First-principles data

Compound, Space group, System, Theory, Remark, Result
Pd4Mn, I4/m, -, r²SCAN, -, density 10.71 g/cm³; energy above competing phases 9 meV/atom; cohesive energy 4.22 eV/atom; states at Fermi level 0.97 per eV per atom
V3BrF7, P4_2/mmc, -, r2SCAN+U, -, density 3.56 g/cm³; energy above competing phases 87 meV/atom
NaNiO2, Pna21, -, r2SCAN+U, -, magnetic moment 0.00 μB per atom
Zr3Co4Si4, I4/mmm, -, r²SCAN, -, magnetic moment 0.00 μB per atom
HfNi2O4, P1, -, r2SCAN+U, -, largest atomic moment 1.68 μB; magnetisation 0.21 T; lead of parallel spins over the best other order -39 meV per magnetic atom
CuSe, P2_1/c, -, HSE, -, calculated least direct gap 0.25 eV; calculated band gap with spin-orbit coupling 0.24 eV
ZrCaSe3, P2/m, -, r²SCAN, -, volume 28.1 Å³ per atom
(010) NiRb2As2 surface, Cmcm, spin-unpolarized, r²SCAN, -, surface energy 0.22 J/m²
Hf2ZnCaN4, Pm, -, r²SCAN, -, density 8.67 g/cm³; energy above competing phases 79 meV/atom; cohesive energy 5.85 eV/atom
Zr2AlNi2N5, P3m1, -, r²SCAN, the magnetic order is undecided, largest atomic moment 1.30 μB; magnetisation 0.00 T; lead of parallel spins over the best other order -3 meV per magnetic atom
MgSiO2(TeO3), C2/c, -, r2SCAN+rVV10, -, density 4.27 g/cm³; energy above competing phases 22 meV/atom; cohesive energy 5.28 eV/atom
BaGeO2, P-1, -, HSE, -, calculated band gap 0.40 eV
CaRuSb2Te6, P-1, -, r²SCAN, -, formation energy -0.32 eV per atom
V3Mg4O7, R-3, -, r2SCAN+U, -, bulk modulus 174 GPa
Ga2Mn3CrHf6N2, Imma, -, r²SCAN, -, shear modulus 108 GPa; Young's modulus 258 GPa
V3Tc3MnRu, R-3m, -, r²SCAN, -, density 9.26 g/cm³; energy above competing phases 27 meV/atom; cohesive energy 5.63 eV/atom; states at Fermi level 0.47 per eV per atom
TaTi2C, P2_1/m, -, r²SCAN, -, volume 14.6 Å³ per atom
Ti3Fe8O16, P2/m, -, r2SCAN+U, the magnetic order is undecided, magnetic moment 0.74 μB per atom
Zr2CO2, P2_1/m, -, r2SCAN+rVV10, -, density 6.17 g/cm³; energy above competing phases 49 meV/atom; cohesive energy 7.72 eV/atom; states at Fermi level 0.05 per eV per atom
AgZnAlO3, C2/m, -, r²SCAN, -, formation energy -1.93 eV per atom
Ir3CoMn4, P6_3/mmc, -, r²SCAN, -, bulk modulus 181 GPa
Ni3Ti2As4, P-3m1, -, r2SCAN+rVV10, -, volume 15.1 Å³ per atom
double perovskite InCs2SbCl6, -, -, r²SCAN, -, formation energy -1.56 eV per atom
GaFe2Mn2Ge, P3m1, -, r²SCAN, -, shear modulus 71 GPa; Young's modulus 174 GPa